[r²SCAN] Hf2Zn3In in Fmmm, neutral Hf vacancy (next to 2 Hf, 2 In and 10 Zn), 36-atom cell: average outward displacement of the defect's nearest neighbors = 0.000 Å, largest displacement magnitude among host-lattice atoms = 0.247 Å